Task: estimate the r2SCAN+rVV10 and r2SCAN result for ordered Mg0.25Cd0.75Te [P-43m].
Answer: single-crystal elastic constant C11 52.2 GPa, single-crystal elastic constant C12 36.5 GPa and single-crystal elastic constant C44 19.0 GPa

Task: estimate the DFT-r2SCAN result for La4BaSi3O13 [P63].
Answer: single-crystal elastic constant C11 193 GPa, single-crystal elastic constant C12 85.7 GPa, single-crystal elastic constant C13 82.1 GPa, single-crystal elastic constant C33 206 GPa and single-crystal elastic constant C44 50.6 GPa

Task: estimate the r2SCAN+U and HSE06 result for Ni2VO7P [Cm].
Answer: single-crystal elastic constant C46 3.4 GPa

Q: What does DFT-r2SCAN give for BaB4S7 [Pmn21]?
A: The single-crystal elastic constant C44 is 44.6 GPa, the single-crystal elastic constant C55 is 59.6 GPa and the single-crystal elastic constant C66 is 60.8 GPa.

Q: What does DFT-r2SCAN give for ZnTlAsO4 [P21]?
A: The single-crystal elastic constant C11 is 66.9 GPa, the single-crystal elastic constant C12 is 27.8 GPa, the single-crystal elastic constant C13 is 36.1 GPa, the single-crystal elastic constant C22 is 85.2 GPa, the single-crystal elastic constant C23 is 27.9 GPa and the single-crystal elastic constant C33 is 50.3 GPa.

Task: estimate the DFT-r2SCAN result for Bi6Ca4O13 [Amm2].
Answer: single-crystal elastic constant C11 136 GPa, single-crystal elastic constant C12 36.2 GPa, single-crystal elastic constant C13 51.0 GPa, single-crystal elastic constant C22 88.4 GPa, single-crystal elastic constant C23 33.1 GPa and single-crystal elastic constant C33 131 GPa

Task: estimate the DFT-r2SCAN result for Ca2AsPO7 [Cm].
Answer: single-crystal elastic constant C11 161 GPa, single-crystal elastic constant C12 42.7 GPa, single-crystal elastic constant C13 59.0 GPa, single-crystal elastic constant C22 130 GPa, single-crystal elastic constant C23 80.6 GPa and single-crystal elastic constant C33 127 GPa

Q: What does r2SCAN+rVV10 and r2SCAN give for Cd2MgSe3 [Imm2]?
A: The single-crystal elastic constant C11 is 78.7 GPa, the single-crystal elastic constant C12 is 33.2 GPa, the single-crystal elastic constant C13 is 47.4 GPa, the single-crystal elastic constant C22 is 78.1 GPa, the single-crystal elastic constant C23 is 46.8 GPa and the single-crystal elastic constant C33 is 63.5 GPa.

Q: What does DFT-r2SCAN give for Ga3SiCN3 [Pm]?
A: The single-crystal elastic constant C44 is 132 GPa, the single-crystal elastic constant C55 is 113 GPa, the single-crystal elastic constant C66 is 112 GPa, the single-crystal elastic constant C15 is 2.6 GPa, the single-crystal elastic constant C25 is 1.9 GPa and the single-crystal elastic constant C35 is -2.9 GPa.

Q: What does DFT-r2SCAN give for SrSiO3 (strontium metasilicate) [P212121]?
A: The single-crystal elastic constant C44 is 26.8 GPa, the single-crystal elastic constant C55 is 38.9 GPa and the single-crystal elastic constant C66 is 43.9 GPa.

Q: What does DFT-r2SCAN give for Zr3O3N2 [Cm]?
A: The single-crystal elastic constant C11 is 318 GPa, the single-crystal elastic constant C12 is 148 GPa, the single-crystal elastic constant C13 is 107 GPa, the single-crystal elastic constant C22 is 306 GPa, the single-crystal elastic constant C23 is 123 GPa and the single-crystal elastic constant C33 is 318 GPa.

Q: What does r2SCAN+U and HSE06 give for RuFeLaSrO6 [Pc]?
A: The single-crystal elastic constant C44 is 81.6 GPa, the single-crystal elastic constant C55 is 73.2 GPa, the single-crystal elastic constant C66 is 83.0 GPa, the single-crystal elastic constant C15 is -13.5 GPa, the single-crystal elastic constant C25 is 2.7 GPa and the single-crystal elastic constant C35 is 5.2 GPa.